DFT results

[r2SCAN+rVV10] orthorhombic CuGeO3: density = 5.23 g/cm³, energy above competing phases = 57 meV/atom, cohesive energy = 4.75 eV/atom [experimental value: density = 5.1 g/cm³ (300 K)]
[r2SCAN+rVV10] Cu2PdCl6 (C2/m): density = 3.72 g/cm³, energy above competing phases = 25 meV/atom, cohesive energy = 3.04 eV/atom